crystal & system & functional & remark & ground-state Bader charge of Hf [e] & Bader charge on Hf in the core-hole state, including the charge of the hole [e] \\
\hline
clean m-HfO2(001) & surface Hf atom (bonded to 5 O, and to F of the adsorbate; 0.9 Å below the adsorbate-free surface's top heavy atom) beside intact adsorbed WF6, 0.95 nm⁻² coverage & r2SCAN on r2SCAN+rVV10 geometries & the surface is metastable, as it has a lower form; at best metastable, as a reacted form is lower; a bond of the surface opens & 2.63 & 2.77 \\